First-principles data

amorphous InGaZnO4 of low density (5.24 g/cm³), Ga atom (bonded to 4 O; 2.87 Å from the defect) at interstitial H (charge -1; as a hydroxyl; nearest metals Ga at 2.5 Å, In at 2.6 Å, In at 2.9 Å, Ga at 2.9 Å and In at 3.0 Å) / LAK on r2SCAN geometries (remark: such values missed their lab check; a learned potential made the glass; metals trap two of the electrons, and in HSE06 such forms are almost never as stable as charge +1; includes a lasting rearrangement of the glass) / nuclear quadrupole coupling constant C_Q of ⁷¹Ga 8.6 MHz
electron-impact cracking of WO₂(NH₂)₂ gas to WO(NH₂)₂⁺ + O + 2e⁻ / CCSD(T)//ωB97X-D3(BJ) (remark: not checked against measurements) / minimum energy thermochemically required for the reaction at 0 K 14.27 eV